Simulation summary

compound	symmetry	system	experiment	functional	result
SrCaNi3	P3m1	-	-	PET-OMat-S (machine-learned potential)	GH 17.86 GPa; E_VRH 46.30 GPa; elastic stiffness constant C11 116.0 GPa; elastic stiffness constant C12 37.77 GPa; elastic stiffness constant C13 7.49 GPa; elastic stiffness constant C33 47.85 GPa
orthorhombic Zn2Mg6Se5STe2	Fmm2	-	-	SevenNet-0 (machine-learned potential)	incompressibility 45 GPa
Ca6Mg3Cu10Au2Ga9	C222	close pair	-	SevenNet-l3i5 (machine-learned potential)	defect pairing energy (negative when pairing is favourable) 0.023 eV
rock-salt MgSe	-	iridium-for-magnesium substitution, 1 of 16 replaced	undoped MgSe (zincblende, F-43m): band gap = 4.0 eV	WC	theoretical largest Eg near the Fermi energy 1.118 eV; theoretical energy separation between the highest filled and lowest empty states 0.000 eV